Calculated properties

fluorite MgF2 by GGA-PBE -> minimum optical phonon frequency ω_min at the Γ point (imaginary modes negative) 234.4 1/cm, mean high-frequency relative permittivity 2.097, mean long-wavelength refractive index 1.448, linear birefringence (e-ray index minus o-ray index) 0.000; vs experiment: MgF2 (P42/mnm): refractive index 1.38 (approximate), size of the birefringence 0.012 (single crystal, at 589.3 nm); MgF2 (rutile, P42/mnm): electronic permittivity 1.9